Calculated properties

At the DFT (PBEsol) level, Ru5Ir (R32) shows a V/N of 13.4 Å^3/atom.
At the PET-OMAD-S (machine-learned potential) level, beta-NaFeO2-type zinc germanium nitride shows a ΔEf of -0.34 eV atom⁻¹.
At the MACE-MPA-0 (machine-learned potential) level, AuAgIn8 (C222) shows a ΔEf of -0.06 eV atom⁻¹.
At the DFT (PBEsol) level, PbSnSSe (R3m, #160) (at 3 GPa) shows a volume change of -4.626 %.
According to DFT (PBEsol), FeNiO2 (C2/m, #12) (+0.5% uniaxial strain along [010]) has a longest O–neighbour distance in the first coordination sphere of 2.115 Å and an average lateral strain of -0.163 %.
According to DFT (PBEsol), GaAl4As5 (R3m) (+0.5% biaxial strain in the (11-20) plane) has an out-of-plane strain normal to (11-20) of -0.300 %.
At the PET-OMat-S+D3(BJ) (machine-learned potential) level, ordered AlP0.25As0.75 (Amm2, #38) (+0.75% biaxial strain in the (001) plane) shows an E_strained − E_unstrained of 0.841 meV/atom and a direction-averaged in-plane stress σip (positive for tension) of 0.808 GPa.
At the PET-MAD-S 1.6 (machine-learned potential) level, ordered Hf0.5Zr0.5N (P4mm, #99) (+1% biaxial strain in the (001) plane) shows an E_strained − E_unstrained of 3.927 meV/atom and a direction-averaged in-plane stress σip (positive for tension) of 5.148 GPa.
According to LAK, YPd2Si2 (I4/mmm, #139) has a density of states N(E) averaged over approximately EF ± 0.2 eV of 0.465 states/eV per atom.
According to DFT (PBE), Cd2YNbO6 (Cc, #9) has a ΔEf of -2.21 eV atom⁻¹.
At the GFN1-xTB (tight binding) level, ordered Ge0.2Si0.8 (C2/m, #12) (+2% uniaxial strain along [010]) shows a hole effective mass (harmonic mean over directions) of 0.277 mₑ, an E_strained − E_unstrained of 3.134 meV/atom and a tension-positive uniaxial stress of 2.212 GPa.
At the PET-OMat-S (machine-learned potential) level, DyHf2Zr (Pmm2) shows a V/N of 24.4 Å^3/atom.